First-principles data

cubic gallium(III) phosphide, Sn<sub>P</sub>, charge +1, spin 1, about C3v symmetry, nucleus: P with 4 Ga at 2.32 to 2.37 Å, 3.99 Å from the atom with the most spin, mean of 3 alike by PBEsol on HSE06 geometries (remark: the ground state is unsure; the isotropic part lacks core polarization; in a test radical the isotropic part was over 25% off the all-electron value) => isotropic ³¹P hyperfine coupling a 3.83 MHz, axial ³¹P hyperfine coupling b (A∥ = a + 2b) 4.94 MHz
Ge–Si bond oxidation in GeH<sub>2</sub>(SiH<sub>3</sub>)-SiH<sub>3</sub> (SiGe cluster model) by aqueous H<sub>2</sub>O<sub>2</sub>, no supplementary explicit waters, 1 mol·L⁻¹ etchant, one-step oxidation pathway by PBE0-D3(BJ)/SMD//B3LYP-D4 (remark: this method missed its lab check; another saddle is lower in this method; ωB97M-V's barriers for Ge and SiGe are far above those from measured etch rates) => Gibbs energy barrier at 25 °C (largest rise from the reactants or any minimum reached first) 164.3 kJ/mol, log10 of the Eyring rate per bond in s⁻¹ (25 °C, 1 mol/L of etchant) -16.0
HO<sub>2</sub>⁻ cleavage of the Si–N bond in Si(NH<sub>2</sub>)(OH)<sub>2</sub>–NH<sub>2</sub> (Si3N4 cluster model) in aqueous solution, without O–O bond scission, 1 M etchant, 3 more waters treated explicitly, associative channel by DLPNO-CCSD(T)/CBS//B3LYP-D4 plus ωB97M-V/SMD solvation (remark: this method missed its lab check) => Gibbs energy of the reactant complex relative to the separated reactants (25 °C) 12.9 kJ/mol, Gibbs energy of the first transition state relative to the separated reactants (Si-O forms, 25 °C) 33.8 kJ/mol, Gibbs energy of the first intermediate relative to the separated reactants (adduct, 25 °C) 14.4 kJ/mol, Gibbs energy of the second transition state relative to the separated reactants (2 H transfers, 25 °C) 33.2 kJ/mol, Gibbs energy of the second intermediate relative to the separated reactants (adduct, 25 °C) -1.4 kJ/mol, Gibbs energy of the third transition state relative to the separated reactants (Si-N breaks, 25 °C) 11.0 kJ/mol
the reaction Co(iPr-dad)2* → Co(iPr-dad)* + iPr-dad* on Co/Si-terminated CoSi2(110), iPr-dad: 1,4-diisopropyl-1,4-diazabutadiene by r²SCAN+rVV10//rev-vdW-DF2 (remark: this method puts whole depositions too far uphill) => reaction energy (each species adsorbed separately) -4.28 eV
monoclinic ZrO2 in P21/c, Ga on Zr's site, net spin 1 μB at charge 0 and 0 μB at charge -1 by HISS (remark: the same atoms are lower as another defect; the host also self-traps holes; such values missed their lab check) => vertical photoionization energy (hole release from charge 0) 2.99 eV
MFM capacitor at V = 0 (film: Pca21 ZrO<sub>2</sub> (001), both electrodes: TaC (111) with C termination), t<sub>FE</sub> = 8 cation layers, B1-TaC strained to the FE lattice, abrupt monodomain model, P vs. cubic fluorite by PBEsol with a finer k-mesh on r²SCAN+rVV10 geometries (remark: the same calculation in HSE06 missed its lab check; an electrode reconstructed) => electron barrier (interface that the polarization points toward) 2.00 eV, hole barrier (interface that the polarization points toward) 1.90 eV
4H-silicon carbide in P6<sub>3</sub>mc, hexagonal, P<sub>C</sub>–N<sub>C</sub> center, ground-state structure at each charge state q by DD-r²SCAN (remark: not checked against measurements) => relaxation volume (charge 0) 10.6 Å³, slope of the formation energy with tensile biaxial strain in the (001) plane (charge 0) -313 meV/%, slope of the formation energy with tensile strain under uniaxial stress along [100] (charge 0, minimum over orientations) -140 meV/%, slope of the formation energy with tensile strain under uniaxial stress along [100] (charge 0, maximum over orientations) -93 meV/%
P at the coincidence-site interface formed by Ir(111) and wurtzite-type AlN(000-1) with N termination, 0.77 nm² of interface per solute atom, surface cell ratio 4:3, relative rotation 30°, residual AlN strain 1% / 1% by PBEsol (remark: not checked against measurements; an idealized interface, with no sites tried inside the AlN) => segregation energy from a substitutional site in bulk Ir (negative if bound) (most stable site) -2.57 eV
SiCl3OC(CH3)(CHC(CH3)(O)) adsorbed on Sc/Si-terminated ScSi(010) (axes c < a < b) by optB88-vdW//rev-vdW-DF2 (remark: the same calculation in rev-vdW-DF2 missed its lab check on binding energies; a lower, chelated state may have been missed) => harmonic free energy of adsorption at 10 Pa (200 °C) -2.19 eV, harmonic free energy of adsorption at 10 Pa (300 °C) -1.88 eV, harmonic free energy of adsorption at 10 Pa (400 °C) -1.58 eV
adsorbate-free θ-phase TaN(0001) with Ta as the top layer, ordered monolayer of the phosphonic acid C18H39O3P (R-PO(OH)2 → RPO3H* + ½ H2, R = octadecyl), surface density 4.48 molecules per nm², 1 in each cell by rev-vdW-DF2 (remark: not checked against measurements) => work function of the uncoated surface 5.30 eV
2H-aluminum nitride, Hf<sub>Al</sub>–Hf<sub>Al</sub> center, charge 0, spin 1, about Cs symmetry, nucleus: Hf with 5 N at 2.05 to 2.90 Å, part of the defect and with the most spin, mean of 2 alike by HSE06 (remark: the ground state is unsure) => net spin on the atom (in its Voronoi cell) 0.552 electrons, net s spin on the atom (in its PAW sphere) 0.005 electrons, net p spin on the atom (in its PAW sphere) 0.018 electrons, net d spin on the atom (in its PAW sphere) 0.344 electrons
zirconium disilicide in Cmcm, orthorhombic, P<sub>i</sub>, lowest-energy site, P referenced to gas-phase P2 by r²SCAN+rVV10 on rescaled r²SCAN geometries (remark: not checked against measurements) => solution energy (without zero-point energy) 1.85 eV, solution energy (with zero-point energy from r2SCAN) 1.88 eV
•As≡Ga3 dangling bond with an added H, near the interface of HfO<sub>2</sub> on GaAs(110), GaAs side of interface 2, the lower (110) face of GaAs against HfO<sub>2</sub>, 1.1 Å in by HSE06 (remark: one site in one model; a lower structure may be missing; not checked against measurements) => binding energy (positive if bound) relative to a free H atom (charge 0 before and after) 3.00 eV, binding energy (positive if bound) relative to a free H atom (Fermi level at the VBM of GaAs) 3.00 eV, binding energy (positive if bound) relative to a free H atom (Fermi level at mid-gap of GaAs) 2.50 eV, binding energy (positive if bound) relative to a free H atom (Fermi level at the CBM of GaAs) 1.87 eV
an N vacancy near the interface of HfO2 on GaN(0001), 1.5 Å into the GaN from interface 1, the Ga face, (0001), of GaN against HfO2, at a site bonded to 4 Ga by HSE06 (remark: one site in one model; a metastable level; the defect moves or rebonds away from this site; includes a wider rearrangement of the stack; this method missed its lab check) => transition level above valence band of GaN (+2/+1) 1.46 eV, transition level below conduction band of GaN (+2/+1) 1.75 eV, transition level above valence band of amorphous HfO2 (+2/+1) 2.53 eV, transition level below conduction band of amorphous HfO2 (+2/+1) 3.03 eV
homogeneous gas-phase step V(N(CH<sub>3</sub>)<sub>2</sub>)4 + CH<sub>3</sub> ⟶ CH<sub>4</sub> + V(CH<sub>3</sub>NCH<sub>2</sub>)(N(CH<sub>3</sub>)<sub>2</sub>)3 by transition-state theory with Eckart tunneling on r²SCAN-D4//ωB97X-D3(BJ) (remark: not checked against measurements) => log10 of the rate constant in cm³ molecule⁻¹ s⁻¹ (100 °C, high-pressure limit) -14.2, log10 of the rate constant in cm³ molecule⁻¹ s⁻¹ (200 °C, high-pressure limit) -13.9, log10 of the rate constant in cm³ molecule⁻¹ s⁻¹ (300 °C, high-pressure limit) -13.7, log10 of the rate constant in cm³ molecule⁻¹ s⁻¹ (400 °C, high-pressure limit) -13.5
hydroxylated rutile SnO2(110), with 4.7 terminal OH and 4.7 bridging OH per nm², ordered monolayer of the aminosilane C22H49NSi (O-H* + R-SiMe2(NMe2) → O-SiMe2R* + HNMe2, R = octadecyl) by rev-vdW-DF2 (remark: this kind of calculation missed its lab check; sensitive to the slab's thickness) => packing density with the lowest energy per molecule (out of 2.33 and 3.11) 2.33 molecules/nm²